First-principles data

According to r²SCAN+rVV10, cadmium indium chloride (Cd₃In₂Cl₈) [C2/m] has an energy separation between the two highest valence bands of 0.01 eV.
At the DFT-r2SCAN level, Cs₂AlHF₄ [P4/mmm] shows an energy separation between the two highest valence bands of 1.93 eV.
According to r²SCAN+rVV10, C₈H₇F₃O₆PbS [P1̄] has an energy separation between the two highest valence bands of 0.17 eV.
At the r²SCAN+rVV10 level, Pb(NH3)2Cl2 [C2/m] shows an energy separation between the two highest valence bands of 1.43 eV.
At the r²SCAN+rVV10 level, francium calcium phosphide (FrCaP) [P4/nmm] shows an energy separation between the two highest valence bands of 0.00 eV.
At the r²SCAN+rVV10 level, thallium samarium holmium sulfide (Tl₂SmHoS₄) [P2/m] shows an energy separation between the two highest valence bands of 0.76 eV.
At the DFT-r2SCAN level, neodymium molybdenum oxide (Nd₂Mo₄O₁₅) [P1̄] shows an energy separation between the two highest valence bands of 0.00 eV.
According to DFT-r2SCAN, TmCd₂SbO₆ [R3] has an energy separation between the two highest valence bands of 0.00 eV.
At the DFT-r2SCAN level, K2NaZnB5O10 [C2/c] shows an energy separation between the two highest valence bands of 0.00 eV.
At the DFT-r2SCAN level, NaTlP2O6 [C2/c] shows an energy separation between the two highest valence bands of 0.00 eV.
At the r²SCAN+rVV10 level, RbTaOCl4 [C2] shows an energy separation between the two highest valence bands of 0.03 eV.
At the DFT-r2SCAN level, PZT 75/25 [P1] shows an energy separation between the two highest valence bands of 0.43 eV.